DFT results

Task: estimate the DD-PBE0 on HSE06 geometries result for B on Si's site next to B on Si's site in beta-Si3N4 (P63/m) (charge -1, spin 1/2, about Cs symmetry).
Answer: net spin on all the B atoms -0.02 electrons, net spin on all the N atoms 1.02 electrons and net spin on all the Si atoms 0.01 electrons